DFT results

According to transition-state theory on optB88-vdW//r2SCAN+rVV10, the reaction Mo(cht)(CO)3 → Mo(cht)(CO)2* + CO (Mo(cht)(CO)3 = tricarbonyl(cycloheptatriene)molybdenum) at a full inhibitor layer of acetic acid (bound by AcOH + OH* → C2H3O2* + H2O; 5.4 per nm²), less one molecule per cell, on a-Al$_{2}$O$_{3}$ with a surface OH coverage of 7.2 per nm² (1.11 nm² cell, gas at 10 Pa) (remark: not checked against measurements; a spectator ligand has slipped on or left its metal; one patch of a glass that a learned potential made; the reference layer relaxed to a lower form; the slab has a lower form; with estimated vibrations) has a lg(k/s⁻¹) for the reaction starting from the adsorbed state, 250 °C of -14.0.
At the scalar-relativistic ωB97M-V level, an isolated pair of neutral Ne and Pb atoms (lowest electronic state found, relative to the separate atoms) (remark: not checked against measurements) shows an interaction energy at a separation of 0.25 Å of 7897.0 eV, an interaction energy at a separation of 0.3 Å of 5083.5 eV, an interaction energy at a separation of 0.35 Å of 3437.9 eV, an interaction energy at a separation of 0.4 Å of 2416.0 eV, an interaction energy at a separation of 0.45 Å of 1740.3 eV and an interaction energy at a separation of 0.5 Å of 1273.9 eV.
According to HSE06, the V$_{\mathrm{Zn}}$-V$_{\mathrm{O}}$ complex in IGZO (InGaZnO$_{4}$) in P2/m (Ga and Zn ordered in rows, charge +1, spin 1/2, on the O site with 2 Ga and 2 Zn at a mean 1.99 Å, about C1 symmetry, nucleus: O with 2 Ga at 1.84 Å and 1 Zn at 2.20 Å, 3.01 Å from the atom with the most spin) has an a$_{iso}$(¹⁷O) of -8.33 MHz, an anisotropic part b of the ¹⁷O hyperfine interaction (A∥ = a$_{iso}$ + 2b) of -7.82 MHz, an oxygen-17 quadrupole coupling constant (QCC) of -4.68 MHz, an EFG asymmetry parameter η of 0.51, a Voronoi spin population of the atom of 0.043 electrons and a site-projected net spin of s character (PAW sphere) of 0.001 electrons.
At the optB88-vdW//r2SCAN+rVV10 level, tricarbonyl(trimethylenemethane)ruthenium adsorbed on a full inhibitor layer of (dimethylamino)trimethylsilane (bound by SiMe3(NMe2) → SiC5H14N* + ½ H2; 1.9 per nm²) on Ru (0001), bare (1.57 nm² cell) (remark: not checked against measurements; it binds more strongly between the inhibitors) shows an energy change on adsorption of the intact molecule (negative if bound) of -0.40 eV.
At the HSE06 level, a Zn$_{\mathrm{Si}}$ center in diamond cubic silicon (charge -1, spin 1/2, about Cs symmetry, nucleus: Zn with 4 Si at 2.35 to 2.50 Å, part of the defect, 2.5 Å from the atom with the most spin) shows a ⁶⁷Zn quadrupolar coupling constant C$_{Q}$ of 35.1 MHz, an EFG asymmetry parameter η of 0.04, a Voronoi spin population of the atom of 0.129 electrons, a site-projected net spin of s character (PAW sphere) of -0.002 electrons, an atomic p spin population ρ$_{p}$ (PAW sphere) of 0.058 electrons and a d-projected spin magnetization within the atom's PAW sphere of 0.010 electrons.
According to r2SCAN+rVV10//rev-vdW-DF2, the reaction Si2H6* + Br* → SiH3SiH2* + HBr* on Si-terminated tetragonal WSi2(112) (remark: the same calculation in rev-vdW-DF2 missed its lab check; a lower path, on which other bonds change too, may exist) has an activation barrier from reactants adsorbed at infinite separation of 1.29 eV.
According to r2SCAN+rVV10, vacancy-compensated Y-doped Pca2₁ ZrO$_{2}$, Y on 6.25% of cation sites and vacancies on 1.56% of O sites ((111) film at 0% biaxial strain, one quasi-random Zr30Y2O63 cell, uniform polarization reversal with the polar and spacer layers swapping roles) has a mean distance moved by the anions relative to the cations of 0.524 Å and an effective charge per anion over the polarization reversal path of -1.97 e.
At the HSE06 level, hydrogen interstitial near the interface between monoclinic HfO$_{2}$(001) and amorphous SiO$_{2}$ (4.7 Å into the monoclinic HfO2 from interface 1, bonded to 1 O at charge +1, bonded to 3 Hf at charge -1) (remark: one site in one model) shows a total spin magnetic moment (q = -1) of 0.00 Bohr magnetons, a d(H–Hf), shortest bond of the H atom, q = -1 of 2.001 Å and a partial charge of the hydrogen atom from intrinsic atomic orbitals, charge state -1 of -0.24 e.
According to r2SCAN on r2SCAN+rVV10 geometries, a surface Al atom (bonded to 6 Ru and 2 Al, and to F of the adsorbate; 0.1 Å above the adsorbate-free surface's top heavy atom; one of 2 alike) beside intact adsorbed WF6 on clean (110)-oriented RuAl surface (coverage 1.00 per nm²) (remark: partly dissociated, with a bond stretched by over 18%; at best metastable, as a reacted form is lower) has a Bader charge on Al in the ground state of 1.96 e and a Bader charge on core-ionised Al, counting the hole's positive charge of 0.70 e.
At the rev-vdW-DF2 level, H$_{2}$/Mo(110) (remark: this method missed its lab check on binding energies) shows a harmonic-oscillator adsorption free energy at 10 Pa, 200 °C of 0.54 eV, a harmonic-oscillator adsorption free energy at 10 Pa, 300 °C of 0.73 eV and a harmonic-oscillator adsorption free energy at 10 Pa, 400 °C of 0.92 eV.
According to r2SCAN + a Boltzmann size-effect model, ScNi$_{2}$Ga in Fm$\bar{3}$m ((001) top surface, current in that plane and perpendicular to [110], single crystal with fully diffuse surfaces) (remark: not checked against measurements; its bulk resistivity comes from a calculation that missed its lab check) has a resistivity of a 5 nm wide square wire at 295 K of 41.8 μΩ-cm, a resistivity of a 10 nm wide square wire at 295 K of 31.2 μΩ-cm and a resistivity of a 20 nm wide square wire at 295 K of 26.1 μΩ-cm.
At the CCSD(T)//PBE0-D3(BJ) level, the gas-phase reaction SiH3OCH(CH2N(CH3)2)(CH3) → CH3N(CH3)CH2C(CH3)O + SiH4 (remark: not checked against measurements) shows a molar reaction enthalpy at 298 K of 148.2 kJ/mol.
At the transition-state theory on optB88-vdW//r2SCAN+rVV10 (no better than guessing on published processes) level, the initial uptake of bis(cyclopentadienyl)ruthenium after the inhibitor (dimethylamino)trimethylsilane (100 Pa; a layer with a one-molecule gap in each cell wherever it stays) on bare TiN(100) vs. a-SiO$_{2}$, σ(OH) = 4.1 nm⁻² (precursor at 10 Pa) (remark: r2SCAN+rVV10 missed its lab check on sticking probabilities; first steps on ideal surfaces, not a film's selectivity; one patch of a glass that a learned potential made; the limits are for a further step that takes 1 s or no time; the slab has a lower form; this approach missed its lab check on selectivity; uptake on SiO2 may be too high; uptake on TiN(100) may be too high) shows a lower-bound log₁₀ uptake-rate ratio, TiN(100)/SiO$_{2}$, at 150 °C of 9.9, a lower-bound log₁₀ uptake-rate ratio, TiN(100)/SiO$_{2}$, at 250 °C of 7.9, an upper bound on log10(r_TiN(100)/r_SiO$_{2}$) at 150 °C of 14.3 and an upper bound on log10(r_TiN(100)/r_SiO$_{2}$) at 250 °C of 11.5.
At the harmonic transition-state theory on RPBE//rev-vdW-DF2 level, the reaction Al(CH3CH(CH2)CH3)(dmap)* → Al(CH3CH(CH2)CH3)* + dmap* on Al/Ni-terminated NiAl(110) (dmap: 1-dimethylamino-2-propoxide) (remark: the saddle has no imaginary mode on a rigid slab; a much lower path may exist; DFT didn't follow the whole path) shows a lg(k$_{fwd}$/s⁻¹) at 200 °C of -2.2, a lg(k$_{fwd}$/s⁻¹) at 300 °C of 0.5, a lg(k$_{fwd}$/s⁻¹) at 400 °C of 2.4 and a log10(k$_{rev}$/s⁻¹) at 300 °C, per site at unit coverages of 6.5.
According to RPBE on rescaled r2SCAN geometries, an extra N atom in amorphous Ti42Si8N50 (mean over cells, without zero-point energy) (remark: not checked against measurements; the glass itself settled at a site, which makes this unsure; a most stable site has a host atom moved to another place, and a lower one may have been missed; a learned potential made the glass) has an absorption energy per atom at the most stable site relative to N$_{2}$ gas of -1.65 eV.
At the r2SCAN level, the coherent twin boundary with (111) as the twin plane in aluminum antimonide (AlSb) in F$\bar{4}$3m (a rotation twin, with 10×10²⁰ free holes per cm³) shows an expansion normal to the fault plane of 0.021 Å.
According to rev-vdW-DF2//r2SCAN+rVV10, the ligand transfer O* + SOCl2 → O-SOCl* + Cl*, which hands Cl to a top In atom (originally bonded to 5 O) on adsorbate-free In$_{2}$O$_{3}$(111) (bixbyite) (1.78 nm² cell) (remark: not checked against measurements; the ligand ends on another atom) has a ΔE$_{rxn}$ (separated reactants → product) of -2.14 eV and an energy change of reaction from isolated reactants to product, best site found of -2.34 eV.
According to r2SCAN, an Y$_{\mathrm{Zr}}$ center in polar orthorhombic zirconia has a Q$_{Bader}$(Y), q = +1 of 2.23 e and a Q$_{Bader}$(Y), q = -1 of 2.25 e.
At the r2SCAN-D4//ωB97X-D3(BJ) level, gaseous AsOF (name: fluorooxoarsenic) (remark: not checked against measurements) shows an IP_vert of 11.53 eV, an IE_ad of 11.21 eV, an electron affinity at the fixed neutral geometry of 1.13 eV, an adiabatic electron affinity E$_{ea}$ of 1.39 eV and a first VDE of the corresponding monoanion of 1.52 eV.
According to r2SCAN + SOC + Boltzmann transport with a constant relaxation time, YNi4As2 in P42/mnm (r2SCAN structure) (remark: the same calculation in r2SCAN missed its lab check on Hall coefficients for a constant mean free path; a component's sign depends on the scattering that is assumed) has a 295 K ordinary Hall coeff. (low field, B along a, − for electrons, + for holes) of 2.05 ×10⁻¹⁰ m³/C, an ordinary Hall resistivity per unit field ρ$_{H}$/B at 295 K for weak B along c (negative for electron-like conduction) of 7.89 ×10⁻¹⁰ m³/C and an ordinary Hall coefficient R$_{0}$ in the weak-field limit at 295 K, averaged over directions (negative for electron-like carriers) of 4.00 ×10⁻¹⁰ m³/C.
At the r2SCAN with a full core hole level, an O atom (of a hydroxyl; neighbours In at 2.15 Å (which has 5 O), In at 2.20 Å (6 O), Zn at 2.27 Å (5 O); H at 0.973 Å; 0.97 Å from the defect) at interstitial H (charge +1; as a hydroxyl; nearest metals Zn at 2.3 Å, In at 2.4 Å, In at 2.5 Å, Zn at 2.6 Å and In at 3.0 Å) in amorphous In-Ga-Zn-O (In:Ga:Zn = 5:1:6) (remark: such values missed their lab check; a learned potential made the glass) shows a shift in the O K-edge absorption threshold with respect to the same atom without the defect of 2.12 eV and an O K-edge XAS spectral centroid relative to that of the same atom in the absence of the defect of 0.83 eV.
According to r2SCAN on HSE06 geometries, a Ni$_{\mathrm{Ga}}$ center in hexagonal gallium nitride (charge -1, spin 1, about C1 symmetry, nucleus: Ni with 4 N at 2.01 to 2.03 Å, part of the defect and with the most spin) (remark: transition-metal guests' couplings missed their lab check; much of the isotropic part may be the PAW potential's error; the orbital term is left out, and may be large) has an isotropic ⁶¹Ni hyperfine interaction of 41.1 MHz.
At the PBE0-D3(BJ) on r2SCAN+rVV10 geometries level, the reaction Si-O + H2O → Si-OH + H-O of one molecule with one Si-O bond in amorphous phase of La$_{2}$Si$_{2}$O$_{7}$ (at one 1.62 Å bond picked for a low product, with the attacked Si bonded to 4 O, and the leaving O to 1 Si and 2 La at angles of 100° and 145° to the bond) (remark: the same calculation in r2SCAN+rVV10 missed its lab check on reaction energies; a learned potential made the glass; other bonds change too; the search is unsure in glasses with a metal) shows a ΔE$_{rxn}$ (vs. free molecule + empty glass, negative = favourable) of -1.24 eV.
According to LDA, sphalerite-structure Al$_{0.75}$Sc$_{0.25}$N:In (8.33 at.% of cations) (stress-free, one quasi-random Al32Sc12In4N48 cell) (remark: not checked against measurements) has a relative energy with respect to the wurtzite phase of 85.5 meV per formula unit.
According to HSE06 on r2SCAN geometries, an O atom (bonded to 1 In, 1 Ga and 2 Zn; 2.60 Å from the defect) at an O vacancy holding two H (charge 0; as two H on metals; the missing O was bonded to 1 In and 3 Zn; nearest metals Zn at 1.9 Å, Zn at 2.1 Å, Zn at 2.3 Å, In at 2.6 Å and Zn at 3.1 Å) in amorphous In-Ga-Zn-O (In:Ga:Zn = 1:1:4) (remark: such values missed their lab check; a learned potential made the glass; the sign means little, as η is near 1) has a ¹⁷O quadrupolar coupling constant C_Q of 3.01 MHz.
According to HSE06 on r2SCAN geometries, an O atom (of a hydroxyl; neighbours Ga at 1.97 Å (which has 5 O), Zn at 2.08 Å (4 O), In at 2.32 Å (3 O); H at 0.987 Å; 0.99 Å from the defect) at interstitial H (charge -1; as a hydroxyl; nearest metals Ga at 2.4 Å, Zn at 2.4 Å, Ga at 2.6 Å, In at 2.8 Å and Zn at 2.9 Å) in amorphous In-Ga-Zn oxide (In:Ga:Zn = 2:2:1) (remark: such values missed their lab check; a learned potential made the glass; it may ionize in a larger cell; metals trap two of the electrons, and in HSE06 such forms are almost never as stable as charge +1) has a ¹⁷O quadrupolar coupling constant C_Q of -5.18 MHz and an EFG asymmetry parameter η of 0.88.
At the HSE06 ΔSCF on r2SCAN+rVV10 geometries level, an Al atom (bonded to 3 C, and to N of the surface) of intact adsorbed AlMe3 on β-Si$_{3}$N$_{4}$ (0001) facet functionalized with NH$_{2}$ at 6.0/nm² and NH at 6.0/nm² (coverage 0.67 per nm²) (remark: its lab check passed, but had no case like this; its calibration, in a metal, may not carry over) shows an Al 2p3/2 BE (vs. E$_{vac}$ of the adsorbate-free surface, one-point calibration to experiment) of 75.93 eV.
At the HSE06 on r2SCAN+rVV10 geometries level, lanthanum replacing zirconium paired with a vacancy of oxygen at the 180-degree domain wall on (100) in polar orthorhombic (Pca21) ZrO$_{2}$ (with the tetragonal pattern reversed and the polar layers in register, charge +1, defect at (0, 0, 0) and (0.25, -0.25, 0.25) of the non-polar parent's cell, 3-fold O site, one defect per 51 Å² of wall) (remark: not checked against measurements; the wall slides freely from some places; uncorrected for its images' field, which can attract the wall) shows a trapping energy of the defect at the domain wall, positive if attractive of 1.560 eV.
According to ωB97M-V//ωB97X-D3(BJ), the gas-phase dissociation SiBr(NMe2)⁻ → SiBr⁻ + NMe2 (remark: not checked against measurements) has a fragmentation energy at 0 K of 3.13 eV.
According to RPBE//rev-vdW-DF2, the elementary step MoF$_{2}$* + H* → MoF* + HF* on hexagonal MoSi$_{2}$(10$\bar{1}$1) with Si termination (remark: this method puts whole depositions too far uphill) has a ΔE of reaction with adsorbates at infinite separation of 0.56 eV.
At the r2SCAN with HSE06 band edges + a polaron self-interaction correction level, a Mg$_{\mathrm{Dy}}$ center in bixbyite dysprosium oxide (on the 8a site with 6 O neighbours at a mean 2.28 Å) (remark: this method missed its lab check on levels) shows a zero-phonon line for electron capture in charge state 0 of 4.31 eV, a d$_{FC}$ (electron capture, initial charge state 0) of 1.19 eV, an average phonon energy ⟨ħω⟩ for electron trapping at a defect of charge 0 of 51 meV, a Huang–Rhys factor S (lower bound, electron capture, q = 0) of 23.6, a classical NMP barrier (e⁻ capture, initial charge state 0) of 2.03 eV and a free-to-bound emission linewidth at 300 K (electron capture in charge state 0) of 0.67 eV.
At the r2SCAN level, a free-standing (0001) slab, 1.43 nm thick, of molybdenum phosphide (MoP) in P$\bar{6}$m2 (9 atomic layers, both faces Mo-terminated) (remark: not checked against measurements) shows an energy per atom relative to the bulk crystal at 0 K (excess atoms referenced to Mo metal) of 0.417 eV per atom and a surface energy per nominal area at 0 K (excess atoms referenced to Mo metal) of 3.32 J m⁻².